CaCuAs (space group P-6m2), (11-20) surface, 8.1 Å film / PBEsol / surface formation energy 1.11 J/m^2
PbSnSTe (space group P21/m), (010) surface, 4.3 Å film / PBEsol / surface formation energy 0.23 J/m^2